Q: What does DFT-r2SCAN give for the (100) tetragonal LaFeSn3 surface (I4mm) (t_film = 4.7 Å) (remark: doubtful: it includes the strain energy of another functional's geometry)?
A: The γ_surf is 0.5 J m⁻².

Q: What does DFT-PBEsol give for the (11-20) surface of CoPd2Ni4 (R3m) (6.4 Å film)?
A: The γ_surf is 2.2 J m⁻².

Task: estimate the r²SCAN+SOC result for the (100) surface of Cs2TcBr4I2 (I4/mmm) (15.5 Å film) (remark: doubtful: it includes the strain energy of another functional's geometry).
Answer: γ_surf 0.1 J m⁻²

Task: estimate the DFT (LDA) result for the (001) surface of tetragonal lanthanum vanadate (LaVO4) (I41/a) (t_film = 14.8 Å) (remark: doubtful: it includes the strain energy of another functional's geometry).
Answer: γ_surf 0.9 J m⁻²

Task: estimate the HISS result for the (11-20) trigonal CdZn3Se3Te surface (P3m1) (t_film = 8.2 Å) (remark: doubtful: it includes the strain energy of another functional's geometry).
Answer: γ_surf 0.2 J m⁻²

Task: estimate the vdW-DF result for the (101) tetragonal Hf2PdCu2 surface (P4/mbm) (t_film = 12.3 Å) (remark: doubtful: it includes the strain energy of another functional's geometry).
Answer: γ_surf 1.8 J m⁻²

Q: What does WC give for the (010) surface of orthorhombic copper pyrovanadate (Cu2V2O7) (Fdd2) (t_film = 5.1 Å) (remark: not the ground state; doubtful: it includes the strain energy of another functional's geometry)?
A: The γ_surf is 0.5 J m⁻².

Task: estimate the DFT-r2SCAN result for the (100) tetragonal Sr2CoPtO6 surface (I4/m) (t_film = 7.9 Å) (remark: doubtful).
Answer: γ_surf 1.1 J m⁻²

Task: estimate the DFT (LDA) result for the (110) tetragonal Mg3Y2Sc surface (P4/mmm) (t_film = 10.4 Å) (remark: doubtful: it includes the strain energy of another functional's geometry).
Answer: γ_surf 1.2 J m⁻²

Q: What does PET-OMat-S (machine-learned potential) give for the (110) tetragonal Ti2CoZn surface (P4/mmm) (t_film = 6.3 Å)?
A: The γ_surf is 1.6 J m⁻².

Q: What does BEEF-vdW give for the (001) monoclinic Ag4Zn2Ga5 surface (C2/m) (t_film = 18.9 Å) (remark: doubtful: it includes the strain energy of another functional's geometry)?
A: The γ_surf is 0.8 J m⁻².

Q: What does DFT-HSE06 give for the (010) monoclinic Au4Cu5Zn surface (C2/m) (t_film = 5.8 Å) (remark: doubtful: it includes the strain energy of another functional's geometry)?
A: The γ_surf is 1.2 J m⁻².